Calculated properties

formula & method & remark & result \\
\hline
P6/mmm AlB2(10-11) on Fddd Sc2Te3(001) & r2SCAN+rVV10 & this method failed a lab check: work of separation & work of separation (WoS) 0.48 J m⁻² \\
I4/mcm Hf2Ge(112) on Fm-3m Pt(111) & r2SCAN+rVV10 & - & work of separation (WoS) 5.87 J m⁻²; shortest interfacial contact distance 2.41 angstrom; Φ(Hf$_{2}$Ge) − Φ(Pt) -2.53 eV \\
R-3 La4Ti3O12(10-14) on I41/amd TiO2(112) & r2SCAN+rVV10 & - & work of separation (WoS) 1.51 J m⁻²; shortest interfacial contact distance 1.87 angstrom; interface dipole -1.80 eV \\
Cm AlGa3N4(010) [wurtzite (11-20)] on Fm-3m CaO(100) & r2SCAN+rVV10 & - & work of separation (WoS) 0.90 J m⁻²; shortest interfacial contact distance 1.84 angstrom; interface dipole 2.22 eV \\
Nb(110) on a TaSi$_{2}$(11$\bar{2}$1) substrate & r2SCAN+rVV10 & this method failed its lab check & interfacial cleavage energy 4.16 J m⁻²; W$_{adh}$ (upper limit 2 × metal surface energy) 4.16 J m⁻²; θ$_{c}$ 47 deg \\
monoclinic Y$_{2}$SiO$_{5}$(10$\bar{1}$)/rhombohedral AgScO$_{2}$(01$\bar{1}$2) interface & r2SCAN+rVV10 & - & work of separation (WoS) 1.15 J m⁻²; shortest interfacial contact distance 2.14 angstrom; interface dipole 0.32 eV \\
cubic Mg$_{3}$NF$_{3}$(100)/tetragonal Ba$_{2}$ZrO$_{4}$(001) interface & r2SCAN+rVV10 & - & work of separation (WoS) 2.20 J m⁻²; shortest interfacial contact distance 1.96 angstrom; interface dipole 0.60 eV \\
Pb(001) on an YF$_{3}$(111) substrate & r2SCAN+rVV10 & this method failed a lab check: a work of adhesion's change between two substrates & interfacial cleavage energy 0.31 J m⁻²; W$_{adh}$ (upper limit 2 × metal surface energy) 0.31 J m⁻²; θ$_{c}$ 109 deg \\
In(101) on a V-terminated VB$_{2}$(0001) substrate & r2SCAN+rVV10 & - & interfacial cleavage energy 3.13 J m⁻²; W$_{adh}$ (upper limit 2 × metal surface energy) 1.03 J m⁻²; θ$_{c}$ 0 deg; vertical distance across the interface 2.23 angstrom \\
monoclinic ZrSe$_{3}$(001)/hexagonal BN(0001) interface & r2SCAN+rVV10 & - & work of separation (WoS) 0.31 J m⁻²; shortest interfacial contact distance 3.50 angstrom; interface dipole 0.18 eV \\
cubic MgAu(110)/rhombohedral AlF$_{3}$(01$\bar{1}$2) interface & r2SCAN+rVV10 & this method failed a lab check: work of separation & work of separation (WoS) 0.82 J m⁻² \\
trigonal Ge$_{2}$Sb$_{2}$Te$_{5}$(0001)/orthorhombic Ag$_{2}$O$_{3}$(110) interface & r2SCAN+rVV10 & - & work of separation (WoS) 1.98 J m⁻²; shortest interfacial contact distance 1.85 angstrom; interface dipole -1.97 eV \\
hexagonal NiSb(0001)/rhombohedral YOF(0001) interface & r2SCAN+rVV10 & this method failed a lab check: work of separation & work of separation (WoS) 0.90 J m⁻² \\
stannite Cu$_{2}$CdSnTe$_{4}$(001)/rock-salt MgO(100) interface & r2SCAN+rVV10 & - & work of separation (WoS) 0.40 J m⁻²; shortest interfacial contact distance 2.03 angstrom; interface dipole 0.63 eV \\
trigonal ZrTe$_{2}$(0001)/orthorhombic LaYO$_{3}$(110) interface & r2SCAN+rVV10 & this method failed a lab check: work of separation & work of separation (WoS) 0.32 J m⁻² \\
monoclinic Sc$_{2}$Si$_{2}$O$_{7}$(010)/orthorhombic SnS(100) interface & r2SCAN+rVV10 & - & work of separation (WoS) 0.67 J m⁻²; shortest interfacial contact distance 2.33 angstrom; interface dipole -0.48 eV \\